Calculated properties

crystal & system & theory & remark & classical capture barrier from the configuration-coordinate curves (electron capture at charge 0) [eV] \\
\hline
monoclinic hafnium(IV) oxide & Pd incorporated on the Hf sublattice (Pd$_{Hf}$), total magnetic moment 0 μB for q = 0 and 1 μB for q = -1 & DFT (r2SCAN) & from an extrapolated curve; such barriers missed their lab check, and real ones can be far lower & 0.73 \\